Simulation summary

In8As5Sb3 (space group Pmm2), Pmm2 order with 54% unlike pairs by r2SCAN+rVV10 (remark: doubtful: it includes the strain energy of another functional's geometry) => energy relative to the Pm order -1.886 meV/atom